## wurtzite AlN with Be on 8.33% of the cation sites and Hf on 8.33% of the cation sites, stress-free, one quasi-random Al40Be4Hf4N48 cell, uniform polarization reversal through the layered hexagonal structure
r²SCAN+rVV10 results
mean travel of the anions relative to the cations: 1.124 Å
effective charge of an anion over its travel: -2.96 e

## Sn-alloyed polar Pca2₁ HfO₂ with Sn on 6.25% of cation sites, (001) film at +2% biaxial strain, one quasi-random Hf30Sn2O64 cell, uniform polarization reversal with oxygen crossing the cation planes, through Pbcm
r²SCAN+rVV10 results
mean travel of the anions relative to the cations: 0.753 Å
effective charge of an anion over its travel: -2.10 e

## polar orthorhombic (Pca21) Hf0.25Zr0.75O2 with Mg on 6.25% of the cation sites and compensating vacancies on 3.12% of the O sites, stress-free, one quasi-random Zr23Hf7Mg2O62 cell, uniform polarization reversal with oxygen crossing the cation planes, through Pbcm
r²SCAN+rVV10 results
mean travel of the anions relative to the cations: 0.755 Å
effective charge of an anion over its travel: -1.99 e

## polar orthorhombic (Pca21) ZrO2 with Y on 6.25% of the cation sites and Mo on 3.12% of the cation sites, stress-free, one quasi-random Zr29Y2MoO64 cell, uniform polarization reversal with the polar and spacer layers swapping roles
r²SCAN+rVV10 results
mean travel of the anions relative to the cations: 0.569 Å
effective charge of an anion over its travel: -1.98 e

## polar orthorhombic (Pca21) Hf₀.₅Zr₀.₅O₂ with Ag on 6.25% of the cation sites and compensating vacancies on 4.69% of the O sites, stress-free, one quasi-random Hf15Zr15Ag2O61 cell, uniform polarization reversal with oxygen crossing the cation planes, through Pbcm
r²SCAN+rVV10 results
mean travel of the anions relative to the cations: 0.734 Å
effective charge of an anion over its travel: -1.98 e